Computed values

Calculations on an In_Cd center (site 3 of 4) in ordered CdSe0.5Te0.5 (space group Cm, #8) (1 in 16) with DFT (r2SCAN) yield a lattice constant a of 16.63 Å, a lattice constant b of 4.534 Å, a lattice constant c of 7.756 Å, a mean distance from the doped site to its 4 nearest neighbours of 2.809 Å and a change in volume per atom of 0.974 %.
With DFT-PBEsol, we obtain for an Al_Ni center in LaNiSb2 (space group P4/nmm, #129) (12.5% Al) a density of states within about 0.4 eV of the Fermi level of 0.585 states/eV per atom.
With vdW-DF, we obtain for Ca3Ga3HfIr3Ti2 (space group Imm2, #44) (remark: doubtful) a mean electron mass of 1.02 electron masses.
Calculations on a V_Rh^{0} center in Rh2YZn3 (space group P6/mmm, #191) (36-atom cell) with HSEsol yield a density of states within about 0.4 eV of the Fermi level of 0.413 states/eV per atom.
With DFT-PBEsol, we obtain for a (111) thin film of ordered W0.5Mo0.5 (about 7 Å thick) a lattice constant a of 4.445 Å, a mean distance to the nearest neighbour of 2.569 Å and a height between the outermost atoms of 5.839 Å.
With DFT (r2SCAN), we obtain for a Zr_Mn^{0} center in MnO6V2Zr (space group R3, #146) (40-atom cell) a net spin moment of the cell of 3 μB and a largest spin moment on one atom of 4.225 μB.
Calculations on In2Te4Tl2Zr (space group P-1, #2) with hybrid DFT (HSE06) (remark: doubtful: it includes the strain energy of another functional's geometry) yield an energy of mixing from Tl4ZrTe4 and In4ZrTe4 in the C2/m structure of -6.711 meV/atom.
With hybrid DFT (HSE06), we obtain for Ti2Pt2NiCuAl2 (space group P-4m2) a density of states within about 0.4 eV of the Fermi level of 0.398 states/eV per atom.
Calculations on MoPd4 (space group R-3m, #166) with r2SCAN+D3(BJ)-ATM yield a density of states within about 0.2 eV of the Fermi level of 1.131 states/eV per atom.
Calculations on In2SnSrZn (space group I4mm, #107) with DFT-PBEsol yield a bulk modulus of 47 GPa.
Calculations on a V_Hg^{0} center in Cr2HgO4 (space group I4_1/amd, #141) (28-atom cell) with PBE0 (remark: doubtful) yield a theoretical widest gap near the Fermi level of 1.891 eV.
With hybrid DFT (HSE06), we obtain for a V_Ir^{0} center in AuIn4IrSr2 (space group Amm2, #38) (32-atom cell) a density of states within about 0.4 eV of the Fermi level of 0.383 states/eV per atom.